DFT-r2SCAN predicts that ZrNb$_2$TaSi$_8$ (C222) (under biaxial strain of +3.6% in the (001) plane) has a DOS within ~0.4 eV of E$_F$ of 0.308 states/eV per atom, a strain energy of 50.85 meV/atom and an average in-plane stress (σ$_{xx}$ + σ$_{yy}$)/2 (tensile > 0) of 13.99 GPa.
LAK gives Ta$_2$V$_3$Si (P6$_3$/mmc) a DOS within ~0.4 eV of E$_F$ of 0.966 states/eV per atom.
RPBE predicts that VNbO$_4$ (I4$_1$md) (magnetic ordering: ferromagnetic) has a DOS within ~0.4 eV of E$_F$ of 0.379 states/eV per atom, a spin polarization near the Fermi level of 90.00 % and a largest atomic spin magnetic moment of 1.348 Bohr magnetons.
DFT-PBE predicts that Nb$_6$CP$_5$ (P2/m) has a DOS within ~0.4 eV of E$_F$ of 0.581 states/eV per atom.
revTPSS gives W3MoSi8 (C2/m) (at 5 GPa) a DOS within ~0.4 eV of E$_F$ of 0.113 states/eV per atom.
DFT-r2SCAN predicts that TiNb$_2$Mo$_3$Co$_7$ (R3m) has a DOS within ~0.4 eV of E$_F$ of 1.017 states/eV per atom, a spin polarization near the Fermi level of -16.35 % and a largest atomic spin magnetic moment of 1.939 Bohr magnetons.
DFT-r2SCAN gives ordered Hf$_{0.5}$Ti$_{0.5}$CuGe (I4mm) a DOS within ~0.4 eV of E$_F$ of 0.344 states/eV per atom.
DFT (LDA) gives MoNb5N6 (Cmmm) a DOS within ~0.4 eV of E$_F$ of 0.508 states/eV per atom.
DFT-PBE gives orthorhombic lanthanum titanium trioxide a DOS within ~0.4 eV of E$_F$ of 0.473 states/eV per atom.
DFT-PBEsol gives Ta$_5$SiC$_6$ (P31m) a DOS within ~0.4 eV of E$_F$ of 0.351 states/eV per atom.
DFT-PBEsol predicts that La4BiSb (Cmcm) has a DOS within ~0.4 eV of E$_F$ of 1.180 states/eV per atom.
DFT-PBE predicts that tungsten trisulphide (P6/mmm) (8 GPa) has a DOS within ~0.4 eV of E$_F$ of 0.545 states/eV per atom.